Simulation summary

Formula; Space group; Case; Functional; Remark; Result
gaseous AlMe(hfac); -; name: (hexafluoroacetylacetonato)(methyl)aluminium; ωB97X-D3(BJ); -; "Al-C distance (center to ligand) 1.916 Å; Al-O distance (center to ligand) 1.721 Å; C-Al-O angle 127 degrees; O-Al-O angle 106 degrees"
beta-Si₃N₄; -; defect pair of interstitial O and a P dopant on a Si site, charge -1, Cs symmetry, local vibrational mode: the highest of 2 found about its light atoms, mainly a stretch of P-O; DFT-r2SCAN; may lie within the host's longitudinal optical band; "harmonic wavenumber 1179 cm-1; harmonic wavenumber (¹⁸O in place of ¹⁶O at the defect's O) 1141 cm-1"
the reaction cyclo[CCCHCHCHCH]* → CCHCHCHCHC* on Ir(111); -; -; r²SCAN+rVV10//rev-vdW-DF2; not checked against measurements; reaction energy (each species adsorbed separately) -0.85 eV
single Ru interstitial in amorphous SiOₓ, x = 1.5; -; charge +2, mean over cells' lowest sites; DFT-r2SCAN; the glass is a bond-switching model; net spin moment 0 μB
WOBr₂ adsorbate on W(110); -; -; optB88-vdW//rev-vdW-DF2; "the same calculation in rev-vdW-DF2 missed its lab check on binding energies; some starts fell apart, so it may be short-lived"; "harmonic free energy of adsorption at 10 Pa (200 °C) -3.73 eV; harmonic free energy of adsorption at 10 Pa (300 °C) -3.43 eV; harmonic free energy of adsorption at 10 Pa (400 °C) -3.13 eV"
rutile SnO2; P42/mnm; Fe on Sn's site, charge -1, spin 5/2, about D2h symmetry, nucleus: O with 2 Sn at 2.03 to 2.04 Å and 1 Fe at 2.04 Å, 2.04 Å from the atom with the most spin, mean of 4 alike; DFT-HSE06; -; "principal ¹⁷O hyperfine value (smallest in size) -8.62 MHz; principal ¹⁷O hyperfine value (middle in size) -10.7 MHz; principal ¹⁷O hyperfine value (largest in size) -16.7 MHz; core-polarization part of the isotropic ¹⁷O hyperfine coupling 2.47 MHz"
HCOO on Rh(111) at an initial Cp coverage of 1.9 nm⁻²; -; 1.57 nm² cell; r²SCAN+rVV10//rev-vdW-DF2; "the same calculation in rev-vdW-DF2 missed its lab check on clean surfaces; the slab's lower magnetic state isn't used"; formation energy (against H2O(g), CH4(g) and H2(g)) 1.06 eV
silicon-rich amorphous SiN:H network in which H makes up 13% of the atoms (Si₅₂N₅₆H₁₆ cell); -; reaction Si-N + NH3 → Si-NH2 + H-N of one molecule with one Si-N bond, at one 1.78 Å bond picked for a low transition state, with the attacked Si bonded to 3 N and 1 Si, and the leaving N to 3 Si at angles of 103° and 113° to the bond; r²SCAN+rVV10; the glass is a bond-switching model; "zero-point correction to the energy of the molecule beside the bond before it reacts (relative to the free gas and the empty glass) 0.14 eV; zero-point correction to the transition-state energy (relative to the free gas and the empty glass) -0.01 eV; zero-point correction to the reaction energy (from the free gas and the empty glass) 0.10 eV"
gas-phase protolysis Pt(MeCp)(CH3)3 + CH3CH(CH3)OH → Pt(CH3CH(CH3)O)(MeCp)(CH3)2 + CH4; -; -; ωB97X-D3(BJ); -; "activation entropy at 298 K and 1 bar (from separated reactants, singlet path) -201.3 J/(mol K); zero-point contribution to the activation enthalpy (from separated reactants, singlet path) -8.6 kJ/mol"
amorphous ternary oxide containing gallium and zinc in a mole ratio of 5 to 1; -; "Ga atom (bonded to 4 O; 3.28 Å from the defect) at an O vacancy (charge 0; the missing O was bonded to 3 Ga; nearest metals Ga at 1.6 Å, Ga at 1.6 Å, Ga at 2.3 Å, Ga at 3.3 Å and Ga at 3.7 Å)"; HSE06 on r²SCAN geometries; "such values missed their lab check; a learned potential made the glass"; quadrupole coupling C_Q of ⁷¹Ga 22.8 MHz
diamond cubic Si; Fd-3m; Ag on Si's site, net spin 2 μB at charge +1 and 1 μB at charge 0; HISS; "the spin is unsure; such values missed their lab check"; "emission width at 0 K (electron capture at charge +1) 0.10 eV; emission width at 0 K (hole capture at charge 0) 0.10 eV"
clean (001) surface of C54-TiSi₂; -; "reaction Hf(OtBu)4 → C16H35HfO4* + H* (by C-H scission; Hf(OtBu)4 = tetrakis(tert-butoxo)hafnium), 1.57 nm² cell"; rev-vdW-DF2//r²SCAN+rVV10; "r2SCAN+rVV10 missed its lab check on barriers; the slab has a lower form"; "activation barrier (from the adsorbed state) 0.84 eV; transition-state energy (relative to the separated reactants) -2.36 eV"
amorphous SiO₂ with 4.1 OH/nm²; -; "reaction [C4H12NSi]* + Ru(C6H6)(chd) → [C4H12NSi]Ru(C6H6)* + chd (Ru(C6H6)(chd) = (benzene)(1,3-cyclohexadiene)ruthenium) at a full inhibitor layer of bis(dimethylamino)dimethylsilane (bound by SiMe2(NMe2)2 + H* → SiC4H12N* + C2H7N; 2.1 per nm²), 1.45 nm² cell, gas at 10 Pa"; transition-state theory on HSE06-D3(BJ)//r²SCAN+rVV10; "not checked against measurements; from a constrained structure, not a true saddle; one patch of a glass that a learned potential made; the separated products may be too high; the slab has a lower form; the true top may be higher; with estimated vibrations"; "log10 of the net rate per site in s⁻¹, ignoring competing reactions (150 °C) -33.8; log10 of the net rate per site in s⁻¹, ignoring competing reactions (250 °C) -27.6; log10 of the net rate per site in s⁻¹, ignoring competing reactions (350 °C) -23.4"
reaction MoCp2* + O* → Mo(Cp)* + cyclo[CH(O)CHCHCHCH]* on Mo(321); -; -; optB88-vdW//rev-vdW-DF2; "the same calculation in rev-vdW-DF2 missed its lab check; the barrier may be far too high, as the path may not begin at the reactant's lowest pose; only an estimate, as no saddle converged"; activation barrier from the separately adsorbed reactants 2.71 eV
isolated Cr⁰–Ni⁰ atom pair; -; lowest electronic state found, head-on collision, by centre-of-mass energy; scalar-relativistic CCSD(T); "not checked against measurements; less sure, as one determinant describes the pair poorly"; "distance of closest approach (at 1 eV) 1.677 Å; distance of closest approach (at 3 eV) 1.549 Å; distance of closest approach (at 10 eV) 1.354 Å"
Mo2N; I41/amd; randomly placed N vacancies, 3.1 per 100 lattice sites, or 9% of the N sites; LDA on PBEsol geometries; "the perfect host distorts too; even the perfect host changes shape in PBEsol, so it may not keep this structure"; density of states at the Fermi level 0.57 states/(eV atom)
bixbyite In₂O₃; Ia3̄; Cr dopant on an In site, on the In site with 6 O neighbours at a mean 2.18 Å, net spin 2 μB at charge +1 and 3 μB at charge 0, in a metastable form at charge +1; DFT-HSE06; such energies were too low in their lab check; "vertical emission energy if radiative (electron capture at charge +1) 0.67 eV; vertical photoionization energy (electron release from charge 0) 2.46 eV"
the aqueous cleavage of the Ge-Si bond of Ge(OH)2F-SiH3 (a cluster model of SiGe) by HF2⁻; -; 3 further explicit waters, etchant at 1 mol/L, associative path; ωB97M-V/SMD//B3LYP-D4; this method missed its lab check; "Gibbs energy of the reactant complex relative to the separated reactants (25 °C) 15.9 kJ/mol; Gibbs energy of the first transition state relative to the separated reactants (Ge-F forms and H transfer, 25 °C) 27.6 kJ/mol; Gibbs energy of the first intermediate relative to the separated reactants (adduct, 25 °C) 6.0 kJ/mol; Gibbs energy of the second transition state relative to the separated reactants (Ge-F forms and H transfer, 25 °C) 58.2 kJ/mol; Gibbs energy of the second intermediate relative to the separated reactants (adduct, 25 °C) 24.3 kJ/mol; Gibbs energy of the third transition state relative to the separated reactants (Ge-Si breaks, 25 °C) 152.3 kJ/mol"
CuAu-I ordered InGaAs2; P-4m2; As on In's site, an ordered alloy, in its lowest form at each charge; DD-r²SCAN; not checked against measurements; "lowest principal value of the elastic dipole (positive if it expands the crystal) (charge +2, Fermi level at the valence band top) -5.5 eV; middle principal value of the elastic dipole (positive if it expands the crystal) (charge +2, Fermi level at the valence band top) 1.3 eV; highest principal value of the elastic dipole (positive if it expands the crystal) (charge +2, Fermi level at the valence band top) 1.3 eV"
an extra Ca atom in amorphous sp²-bonded BN; -; charge 0, mean over cells' lowest sites; DFT-r2SCAN; "this method missed its lab check; the glass is a bond-switching model; the guest binds to a flaw of the glass in some cells"; distance from Ca to its nearest atom 2.34 Å
WCl₅ on unpassivated NiSi(010) in Pnma notation (short axis = b); -; coverage 0.89 per nm², intact; r²SCAN+rVV10; "the thin slab distorts; the surface is metastable, as it has a lower form; at best metastable, as a reacted form is lower in r2SCAN+rVV10"; "deformation energy of the surface 0.40 eV; deformation energy of the adsorbate 3.63 eV; interaction energy of the deformed adsorbate and surface -7.74 eV; nonlocal dispersion term of the adsorption energy -0.78 eV; zero-point energy change on adsorption 0.02 eV; highest harmonic wavenumber of the adsorbate 384 cm-1"
SiClI₂(a) → SiI₂(a) + Cl(a) on the Si-terminated (111) face of CoSi₂; -; -; harmonic transition-state theory on rev-vdW-DF2; this method missed its lab check on barriers; "log10 of the forward rate constant in s⁻¹ (200 °C) 9.5; log10 of the forward rate constant in s⁻¹ (300 °C) 10.1; log10 of the forward rate constant in s⁻¹ (400 °C) 10.4; log10 of the backward rate constant in s⁻¹ (300 °C, per site at unit coverages) 10.0"
one Zn atom on free-standing monolayer 1T-HfS2 with two S vacancies, one in each face and as close as they can be; -; at the transition state for passing through; r²SCAN+rVV10; the spin state depends on the k-mesh; "Hirshfeld moment of Zn 0.10 μB; net spin moment 0 μB"
amorphous InGaZnO₄; -; "O atom (bonded to 2 Ga and 1 Zn; 3.90 Å from the defect) at interstitial H (charge +1; as a hydroxyl; nearest metals Ga at 2.4 Å, Zn at 2.5 Å, In at 2.7 Å, Ga at 2.8 Å and In at 3.1 Å)"; LAK on r²SCAN geometries; "such values missed their lab check; a learned potential made the glass"; quadrupole coupling C_Q of ¹⁷O 4.89 MHz